Calculated properties

PdUSb(10-12) (No. 194) (PdSb-terminated, with 2 U beneath) was studied in r²SCAN, where its change in distance of the outermost Sb atoms from the slab midplane on relaxation equals 0.02 Å and its change in distance of the outermost Pd atoms from the slab midplane on relaxation equals -0.74 Å.
The (001) surface of Ba6Mg7F26 (Immm) (ending in Mg over 4 F and 3 Ba) was studied in r²SCAN, where its change in distance of the outermost Mg atoms from the slab midplane on relaxation equals -0.24 Å.
Ge<sub>3</sub>As<sub>2</sub>Se<sub>6</sub>(01-18) (No. 166) (terminated by half a plane of Ge, with Se, Ge, Se and As beneath) was studied in r2SCAN+rVV10, where its change in distance of the outermost Ge atoms from the slab midplane on relaxation equals -0.18 Å.
Within r²SCAN, Rh<sub>2</sub>Ta(001) (No. 62) (Rh-terminated, with Ta beneath) is found to have a change in distance of the outermost Rh atoms from the slab midplane on relaxation of -0.20 Å.
ZnCa<sub>2</sub>N<sub>2</sub>(110) (No. 139) (ZnCa2N2-terminated, with ZnCa2N2 beneath) was studied in r²SCAN, where its change in distance of the outermost Ca atoms from the slab midplane on relaxation equals -0.05 Å, its change in distance of the outermost Zn atoms from the slab midplane on relaxation equals 0.07 Å and its change in distance of the outermost N atoms from the slab midplane on relaxation equals -0.05 Å.
Within r²SCAN, rock salt thulium mononitride(210) (TmN-terminated, with TmN beneath) is found to have a change in distance of the outermost Tm atoms from the slab midplane on relaxation of -0.11 Å and a change in distance of the outermost N atoms from the slab midplane on relaxation of -0.15 Å.
Within r²SCAN, ordered ScTe<sub>0.75</sub>Se<sub>0.25</sub>(201) (No. 65) (Sc-terminated, with Sc<sub>2</sub>Te<sub>3</sub>Se beneath) is found to have a change in distance of the outermost Sc atoms from the slab midplane on relaxation of -0.34 Å.
Within r2SCAN+rVV10, the (110) surface of Tl2Au2P2Se6 (C2/m) (ending in Se over Tl) is found to have a change in distance of the outermost Se atoms from the slab midplane on relaxation of 0.08 Å.
Zn(NO<sub>3</sub>)<sub>2</sub>·2H<sub>2</sub>O(100) (No. 14) (O-terminated, with H beneath) was studied in r2SCAN+rVV10, where its change in distance of the outermost O atoms from the slab midplane on relaxation equals 0.02 Å.
Within r²SCAN, the (110) surface of cubic perovskite BaNbO3 (Pm-3m) (ending in half a plane of O over BaNbO) is found to have a change in distance of the outermost O atoms from the slab midplane on relaxation of -0.28 Å.
Within r²SCAN, CrAgF<sub>7</sub>(001) (No. 62) (terminated by 2 F (out of CrF<sub>2</sub>), with F, Cr (out of CrF<sub>2</sub>), F, 2 F, F, Ag, Ag, F, 2 F, F, CrF<sub>2</sub>, F, F and CrF<sub>2</sub> beneath) is found to have a change in distance of the outermost F atoms from the slab midplane on relaxation of -0.18 Å.
The (001) surface of Na3(HSO4)(SO4) (P21/c) (ending in O over Na (out of NaO), O (out of NaO) and SO) was studied in r²SCAN, where its change in distance of the outermost O atoms from the slab midplane on relaxation equals -0.01 Å.
The (010) surface of Sc2CrIrO8 (Cmmm) (ending in 2 O over Sc2CrIrO4) was studied in r²SCAN, where its change in distance of the outermost O atoms from the slab midplane on relaxation equals 0.10 Å.
Within r²SCAN, a (11-1) slab of bismuth orthoniobate (BiNbO<sub>4</sub>) (No. 15) (terminated by O (out of BiO), with Bi (out of BiO) and O beneath) is found to have a change in distance of the outermost O atoms from the slab midplane on relaxation of -0.10 Å.
MgCu<sub>2</sub>SiTe<sub>4</sub>(110) (No. 121) (terminated by half a plane of Cu, with Te beneath) was studied in r2SCAN+rVV10, where its change in distance of the outermost Cu atoms from the slab midplane on relaxation equals -0.69 Å.
The (111) surface of Mg3MnNi2 (Fd-3m) (ending in half a plane of Mn over 3 Mg) was studied in r²SCAN, where its change in distance of the outermost Mn atoms from the slab midplane on relaxation equals 0.01 Å.
Ba<sub>2</sub>CaB<sub>2</sub>O<sub>6</sub>(11-2) (No. 12) (O-terminated, with O and Ba beneath) was studied in r²SCAN, where its change in distance of the outermost O atoms from the slab midplane on relaxation equals -0.70 Å.
Within r2SCAN+rVV10, AlYC(001) (No. 63) (AlYC-terminated, with AlYC beneath) is found to have a change in distance of the outermost Y atoms from the slab midplane on relaxation of -0.01 Å, a change in distance of the outermost Al atoms from the slab midplane on relaxation of -0.05 Å and a change in distance of the outermost C atoms from the slab midplane on relaxation of -0.03 Å.
AlGd(100) (No. 57) (Gd-terminated, with Al beneath) was studied in r²SCAN, where its change in distance of the outermost Gd atoms from the slab midplane on relaxation equals -0.13 Å.
Within r2SCAN+rVV10, C<sub>14</sub>H<sub>8</sub>N<sub>2</sub>O<sub>6</sub>U(01-2) (No. 2) (O-terminated, with H beneath) is found to have a change in distance of the outermost O atoms from the slab midplane on relaxation of 0.01 Å.
Within r²SCAN, the (001) surface of NdNi2Si2 (I4/mmm) (ending in half a plane of Nd over Si) is found to have a change in distance of the outermost Nd atoms from the slab midplane on relaxation of -0.25 Å.
full-Heusler FeCo<sub>2</sub>Ge(111) (terminated by half a plane of Fe, with Co beneath) was studied in r²SCAN, where its change in distance of the outermost Fe atoms from the slab midplane on relaxation equals -0.20 Å.
CaBa<sub>2</sub>F<sub>6</sub>(001) (No. 71) (Ba-terminated, with 2 F beneath) was studied in r²SCAN, where its change in distance of the outermost Ba atoms from the slab midplane on relaxation equals -0.11 Å.
Within r²SCAN, ZnY<sub>2</sub>O<sub>4</sub>(100) (No. 12) (O-terminated, with O and Y beneath) is found to have a change in distance of the outermost O atoms from the slab midplane on relaxation of -0.12 Å.